We ran rev-vdW-DF2//r2SCAN+rVV10 on the reaction Ga(C2H5)* + F* + C2H6(g) → Ga(C2H5)2* + HF(g) at a top Ga atom (originally bonded to 6 F) on six-coordinated surface site of GaF3(01-12) (2.01 nm² supercell) (remark: not checked against measurements; a state may be metastable) and found that its reaction energy of ligand uptake is 2.20 eV. When columbium (Nb) (Im-3m, no. 229) (under (112)[11-1] shear, all other stress components relaxed) is calculated with r2SCAN meta-GGA (remark: the structure may change to another form before the highest stress; past the first instability in r2SCAN), the elastic strain energy per atom at a shear strain of 31.5% is 206.6 meV/atom, the elastic strain energy per atom at a shear strain of 35% is 257.3 meV/atom, the elastic strain energy per atom at a shear strain of 38.5% is 310.8 meV/atom, the elastic strain energy per atom at a shear strain of 42% is 366.5 meV/atom, the elastic strain energy per atom at a shear strain of 43.8% is 393.8 meV/atom and the elastic strain energy per atom at a shear strain of 45.5% is 414.6 meV/atom. We ran r2SCAN+rVV10 on antipolar orthorhombic (Pbca) HfO2 with Sr on 6.25% of the cation sites and Nb on 12.5% of the cation sites (stress-free, one quasi-random Hf26Nb4Sr2O64 cell) and found that its average QTAIM atomic charge of Nb is 2.87 e, its average QTAIM atomic charge of Hf is 2.73 e, its average QTAIM atomic charge of Sr is 1.58 e and its average QTAIM atomic charge of O is -1.34 e. When a Sc-for-Nb substitution in ferroelectric lithium metaniobate is calculated with r2SCAN meta-GGA (remark: the spin is unsure; this charge state isn't settled), the Sc site-projected magnetic moment inside the PAW augmentation sphere, defect charge +4 is -0.02 μ_B and the Sc site-projected magnetic moment inside the PAW augmentation sphere, defect charge +1 is -0.01 μ_B. We ran rev-vdW-DF2 on an ordered monolayer of the alkene C8H8 (Si-H* + R-CH=CH2 → Si-CH2CH2R*, R = phenyl) on H–Si(110) (one H on each surface Si) (packing density 4.79 molecules/nm², 2 per supercell) (remark: this kind of calculation missed its lab check; such tilts were far too large) and found that its mean chain tilt from the substrate normal is 20 degrees. We ran RPBE//rev-vdW-DF2 on the reaction Ru(PhEt)* → Ru(cyclo[C(CH2CH2)CHCHCHCHCH])* + H* on Ru(10-15) precovered with 13.3 O per nm² (1.35 nm² cell, PhEt: ethylbenzene) (remark: the layer rearranges into a higher form than its reference, and a lower one may exist; the surface itself rearranges; the search may have missed a lower arrangement of the layer) and found that its activation barrier for the back reaction starting from separately adsorbed products is 1.13 eV. We ran PBEsol on HSE06 geometries on an Y-for-Hf substitution neighboring a La-for-Hf substitution in ferroelectric orthorhombic hafnium dioxide (charge -1, spin 1/2, about C1 symmetry, nucleus: O with 1 Hf at 2.06 Å, 1 O at 2.12 Å, 1 Y at 2.23 Å and 1 La at 2.29 Å, with the most spin) (remark: this charge is never the stable one; the electron may be partly the host's own) and found that its a_iso(¹⁷O) is -35.0 MHz, its anisotropic ¹⁷O hyperfine coupling constant b (A∥ = a + 2b) is -71.9 MHz, its ¹⁷O NQCC is -7.05 MHz and its spin density integrated over the atom's Voronoi cell is 0.451 electrons. We ran HSE06 on r2SCAN geometries on an O atom (of a hydroxyl; neighbours Ga at 1.89 Å (which has 5 O), In at 2.10 Å (6 O), Zn at 2.27 Å (5 O); H at 0.990 Å; 0.99 Å from the defect) at interstitial H (charge +1; as a hydroxyl; nearest metals Ga at 2.4 Å, Ga at 2.5 Å, Ga at 2.6 Å, In at 2.8 Å and Zn at 2.8 Å) in amorphous phase of In-Ga-Zn-O with 2:3:1 cation stoichiometry (remark: such values missed their lab check; a learned potential made the glass) and found that its ¹⁷O NMR quadrupolar coupling parameter C_Q is -5.04 MHz and its quadrupolar asymmetry parameter η_Q is 0.67. When an O-site vacancy neighboring a F-for-O substitution in hafnon (hafnium(IV) silicate) (charge -2, spin 1/2, about Cs symmetry, nucleus: Hf with 7 O at 2.20 to 2.72 Å and 1 Si at 2.51 Å, with the most spin) is calculated with DD-PBE0 on HSE06 geometries (remark: hardly checked against measurements for such a metal; the orbital term is left out, and may be large; the isotropic part lacks core polarization), the isotropic hyperfine coupling constant of ¹⁷⁷Hf is -50.8 MHz and the ¹⁷⁷Hf anisotropic hyperfine parameter b (A∥ = a + 2b) is -11.8 MHz. When the band of the symmetric N-C stretch of CH3 bonded to N (the lower in wavenumber of 2 such; one mode per cell) at the reacting site after the step SiMe2(NMe2)2 → SiMe2(NMe2)* + NMe2* on adsorbate-free α-Al2O3(0001) (1.4 nm² surface cell) is calculated with r2SCAN+rVV10 (remark: other bonds also changed, which the equation doesn't show; the product may have lower forms), the average length of the bonds undergoing the stretching vibration is 1.492 Å, the bond-parallel Cartesian force constant k_∥ between the two bonded atoms is 16.2 eV/Å² and the participation of the named motion in the band is 79 %. When the band of the Hf-O stretch of O bonded to C and Hf (mixed with the O-C stretch of CH3 bonded to O; 2 modes per cell) at the reacting site before the step O-Hf(OMe)3* + H2S → O-Hf(OMe)2(SH)* + MeOH (earlier: Hf(OMe)4 monomer binds at O-H and loses OMe as MeOH) on (101) surface of α-cristobalite SiO2 with 4.9 Q³ silanols/nm² (1.6 nm² surface cell) is calculated with r2SCAN+rVV10 (remark: such values missed their lab check in r2SCAN+rVV10; less sure, as it couples to atoms that were held), the lower end of the band's harmonic frequency range is 482 cm^-1, the harmonic vibrational frequency of the band's highest mode is 503 cm^-1, the harmonic frequency (E ⊥ surface) is 496 cm^-1 and the harmonic wavenumber for an electric field parallel to the surface is 485 cm^-1. When a Ge-for-Zr substitution neighboring a Ga-for-Zr substitution in monoclinic zirconium oxide (P21/c, no. 14) (charge 0, spin 1/2, about C1 symmetry, nucleus: Ga with 4 O at 1.89 to 1.94 Å, part of the defect, 2.46 Å from the atom with the most spin) is calculated with DD-PBE0 on HSE06 geometries (remark: a lower, rearranged state exists), the C_Q(⁶⁹Ga) is 32.3 MHz and the spin density integrated over the atom's Voronoi cell is -0.009 electrons. When a single Au adatom at a densely packed step edge of Pt(100) is calculated with RPBE, the E(step foot) − E(terrace) is -0.010 eV. We ran HSE06 hybrid DFT on interstitial O in amorphous In-Ga-Zn oxide (In:Ga:Zn = 1:1:4) (at a site where it rests at charge 0 as a peroxide ion, with O bonded to Zn at 2.00 Å, In at 2.20 Å, and O bonded to Zn at 1.97 Å, Zn at 1.99 Å) (remark: a learned potential made the glass; not checked against measurements, and a related check on crystals missed; the RPA puts such levels lower in energy; one site in one model; includes a lasting rearrangement of the glass) and found that its (2-/0) level's depth below the conduction band minimum is 0.96 eV. When a Li interstitial neighboring a Zn-for-Ga substitution in beta-gallia (charge +1, spin 1/2, on the Ga site with 4 O at a mean 1.84 Å, about C1 symmetry, nucleus: Ga with 6 O at 1.92 to 2.08 Å, 2.01 Å from the atom with the most spin) is calculated with DD-PBE0 on HSE06 geometries, the C_Q(⁶⁹Ga) is 11.4 MHz and the spin density integrated over the atom's Voronoi cell is -0.005 electrons. We ran DD-r2SCAN on an Au-for-Zn substitution in zinc monoxide (ZnO) (total magnetization (μB): 1 for q = 0, 0 for q = -1) and found that its (-/0) level relative to the valence band maximum is 1.93 eV and its (-/0) level's depth below the conduction band minimum is 1.42 eV. When ZnO (P63mc) is measured, the defect level above the valence band is 0.45 eV (for Au, acceptor, photoluminescence).